{"formula": "orthorhombic Au2PtSc3Si2Sb", "sg": "No. 44", "case": "gap: HSE06, wavelength: 365, period: 100, width: 30, height: 170", "xc": "r²SCAN with the gap of HSE06, with independent particles", "optical constant n of the film at a wavelength of 365 nm": 3.27, "imaginary part of the film's refractive index at 365 nm": 2.82}
{"formula": "rhombohedral niobium vanadium oxide Nb4VO5", "sg": "No. 166", "case": "gap: HSE06, wavelength: 365, period: 100, width: 30, height: 150", "xc": "r²SCAN+U, with independent particles", "optical constant n of the film at a wavelength of 365 nm": 2.03, "imaginary part of the film's refractive index at 365 nm": 2.17}